First-principles data

compound  case  theory  remark  total spin-up minus spin-down population of the H atoms [electrons]  total spin-up minus spin-down population of the Hf atoms [electrons]  total spin-up minus spin-down population of the N atoms [electrons]  total spin-up minus spin-down population of the O atoms [electrons]
ferroelectric orthorhombic hafnium(IV) oxide  N_O–H_i complex, charge state +1, total spin 1/2, O site with CN = 3 (avg. O–Hf 2.10 Å), point group ≈ C1  DD-PBE0 on HSE06 geometries  this charge is never the stable one; the electron may be partly the host's own  0.03  0.01  0.62  0.34